Simulation summary

* Hf₅Au₃ in P4/mmm, #123: PET-OMat-S (machine-learned potential) ΔH_f -0.4 eV atom⁻¹
* Li₂HgSiSe₃Te in Cc, #9: MACE-MPA-0 (machine-learned potential) ΔH_f -0.7 eV atom⁻¹
* HfZr₃O₈ in C2/m, #12, fixed HfTi₃O₈ cell: r2SCAN (remark: doubtful: a control may not isolate what it is meant to, or may not be quite as described) avg. NN distance r_NN 2.014 Å, average distance from the Zr site to its 6 nearest neighbors 2.028 Å
* MgLa₂Zn₃ in P4/mmm, #123, [110]–[001] shear strain: +3%: r2SCAN avg. NN distance r_NN 3.015 Å, shortest Mg nearest-neighbour distance 2.848 Å, longest Mg–neighbour distance in the first coordination sphere 2.932 Å
* C10H4F2O2Te in Pnma: rVV10 hole conductivity effective mass (directional harmonic mean) 3.492 m_0
* ScVTa2O8 in P2, +3% biaxial strain in the (001) plane, other dimensions held: HSE06 theoretical electronic band gap 3.0 eV
* Ti₂V₂C₃ in C2/m, #12, -2.25% biaxial (001) strain at constant perpendicular cell length: r2SCAN (remark: doubtful) strain energy per atom 19.73 meV/atom
* Ti₆NbAl₅ in P2/m, #10, 4 GPa: r2SCAN atomic volume 16 Å^3/atom
* Ag₅Al₄ in P-1, #2: r2SCAN atomic volume 16 Å^3/atom
* PbZnTe2 in P4/mmm: MACE-MPA-0 (machine-learned potential) ΔH_f -0.2 eV atom⁻¹
* Sn₆TeSe in Pmm2, #25, +1.6% (010) biaxial strain: PBEsol (remark: doubtful) density of states within about 0.4 eV of the Fermi energy 0.412 states/eV per atom, strain energy per atom 4.784 meV/atom
* CaBi2ZrO6 in R3: HSE06 theoretical electronic band gap 4.3 eV
* ZrV₃ in P4/nmm, #129: PBEsol elastic constant C33 159.1 GPa, elastic constant C44 20.23 GPa, ν_H 0.391, isotropic aggregate V_P 5.159 km/s, isotropic aggregate V_S 2.179 km/s, Debye temperature (elastic) 295.1 K
* B3Sb2As in P3m1: LDA (VWN) hole conductivity effective mass (directional harmonic mean) 0.217 m_0
* MgY₂Ni₄Si₃ in P-4m2, #115, +0.5% (110) biaxial strain: HSE06 density of states within about 0.2 eV of the Fermi energy 0.388 states/eV per atom
* Ni₃Co₃Ga₂ in Pmmm, #47, +3.6% (001) biaxial strain: HSE06 (remark: doubtful: it relaxed to a cell whose proportions differ from the given one's by over 8%) density of states within about 0.2 eV of the Fermi energy 0.289 states/eV per atom, spin polarization near the Fermi level -11.95 %, maximum local spin moment 2.283 Bohr magnetons, mean in-plane stress (negative in compression) -0.690 GPa